rev-vdW-DF2 predicts that atomic I adsorbed on Si-terminated C54-TiSi2(111) precovered with 6.6 I per nm² (1.36 nm² cell) (remark: the surface itself rearranges) has a net Bader charge on the adsorbate of -0.34 e, a work function change on adsorption of -0.02 eV and a highest harmonic wavenumber of the adsorbate of 134 cm-1.

rev-vdW-DF2 gives Mo(CH2CHCH2)4 on CH2CHCH2/Mo(110) at a precoverage of 2.9 CH2CHCH2/nm² (1.75 nm² cell) (remark: the layer rearranges into a higher form than its reference, and a lower one may exist; the search may have missed a lower arrangement of the layer) a net Bader charge on the adsorbate of -1.01 e, a work function change on adsorption of 0.14 eV and a highest harmonic wavenumber of the adsorbate of 3129 cm-1.

rev-vdW-DF2 predicts that Zn(C2H5)2 adsorbed on Rh(111) precovered with hexafluoroacetylacetonate at 1.3 per nm² (1.57 nm² cell, hfac: hexafluoroacetylacetonate) (remark: an adsorbed state may be short-lived; it may split as it lands) has a net Bader charge on the adsorbate of 0.32 e, a work function change on adsorption of -0.54 eV and a highest harmonic wavenumber of the adsorbate of 3035 cm-1.

r2SCAN+rVV10 predicts that CO2 on the aminated (001) surface of monoclinic HfO2, carrying 3.8 bridging NH2 and 3.8 bridging OH groups per nm² (coverage 0.95 per nm², intact) (remark: the surface is metastable, as it has a lower form; at best metastable, as a reacted form is lower in r2SCAN+rVV10) has a net Bader charge on the adsorbate of -0.25 e and a vacuum level shift on adsorption of 1.06 eV.

r2SCAN+rVV10 predicts that SiH3(NiPr2) adsorbed on Si(111), with one Cl on each top Si atom (coverage 0.87 per nm², intact) (remark: the gap nearly closes, so it's sensitive to the cell and method) has a net Bader charge on the adsorbate of 0.00 e and a vacuum level shift on adsorption of 0.38 eV.

rev-vdW-DF2 predicts that SiH3 on Si-terminated tetragonal WSi2(112) with 8.0 preadsorbed Cl atoms per nm² (1.24 nm² cell) (remark: the surface itself rearranges; the layer has a lower arrangement that the search missed; may include a further rebuilding of the surface) has a net Bader charge on the adsorbate of -0.16 e, a work function change on adsorption of -0.31 eV and a highest harmonic wavenumber of the adsorbate of 2227 cm-1.

rev-vdW-DF2 predicts that Ru(EtCp)2 adsorbed on Ru(10-15) precovered with 5.9 NH per nm² (1.69 nm² cell) (remark: the layer rearranges into a higher form than its reference, and a lower one may exist; an adsorbate's ring lies on the surface, and has nearly left its metal; an adsorbed state may be short-lived; the search may have missed a lower arrangement of the layer) has a net Bader charge on the adsorbate of -0.43 e, a work function change on adsorption of -0.63 eV and a highest harmonic wavenumber of the adsorbate of 3116 cm-1.

rev-vdW-DF2 predicts that Hf(HCl)(NH2)Cp2Cl adsorbed on Hf/N-terminated HfN(100) (remark: an adsorbate's ring lies on the surface, and has nearly left its metal; some starts fell apart, so it may be short-lived) has a net Bader charge on the adsorbate of -1.84 e, a work function change on adsorption (one adsorbate per 1.54 nm²) of 0.02 eV and a highest harmonic wavenumber of the adsorbate of 3400 cm-1.

r2SCAN+rVV10 gives CO on GaAs(100)(2×2) terminated by As dimers carrying one H per dimer (coverage 0.78 per nm², intact) a net Bader charge on the adsorbate of -0.03 e and a vacuum level shift on adsorption of 0.00 eV.

rev-vdW-DF2 gives NiCl adsorbed at 15.3 Si nm⁻² precoverage on the Ni-terminated δ-Ni2Si(100) surface (axes b<a<c) (1.05 nm² cell) (remark: a bond is so stretched that an adsorbate may be little more than its pieces) a net Bader charge on the adsorbate of -0.93 e, a work function change on adsorption of 0.16 eV and a highest harmonic wavenumber of the adsorbate of 263 cm-1.

rev-vdW-DF2 predicts that CHNH adsorbed on the Al(CH3)-precovered (5.3 nm⁻²), Al/Ni-terminated NiAl(110) surface (0.94 nm² cell) has a net Bader charge on the adsorbate of -1.17 e, a work function change on adsorption of -0.18 eV and a highest harmonic wavenumber of the adsorbate of 3321 cm-1.

rev-vdW-DF2 predicts that CH2CN on the mixed aluminum/ruthenium-terminated RuAl (110) surface has a net Bader charge on the adsorbate of -1.23 e, a work function change on adsorption (one adsorbate per 1.01 nm²) of -0.20 eV and a highest harmonic wavenumber of the adsorbate of 3107 cm-1.